[LAK on r²SCAN geometries] amorphous InGaZnO4 of low density (5.24 g/cm³), In atom (bonded to 5 O; 3.81 Å from the defect) at an O vacancy holding two H (charge +2; as one H on metal and a hydroxyl; the missing O was bonded to 2 In and 1 Ga; nearest metals Ga at 1.8 Å, In at 2.3 Å, In at 2.4 Å, Ga at 3.2 Å and In at 3.4 Å) (remark: such values missed their lab check, which had only other elements; a learned potential made the glass): ¹¹⁵In NQCC (C_Q) = 224 MHz